Computed values

With r2SCAN+rVV10, we obtain for TaTiRu2 in P4/mmm a mean atomic volume of 15.0 Å^3/atom.